Computed values

C5Si4W (R3m); DFT (r2SCAN); electronic DOS in a window of about ±0.4 eV centered on the Fermi energy: 0.194 states/eV per atom